Simulation summary

According to HSE, rhombohedral Sc2MoAl3 in R-3m, No. 166 has a c33 of 243.2 GPa, a c44 of 82.37 GPa, a ν_VRH of 0.227, an aggregate compressional wave velocity VP of 7.290 km s⁻¹, a shear sound speed (polycrystalline) of 4.331 km s⁻¹ and a θD^el of 544.8 K.
According to HSE03, rhombohedral Ta4W in R-3m, No. 166 (remark: without LO-TO splitting) has a highest-frequency Γ mode without LO–TO splitting of 174 cm-1.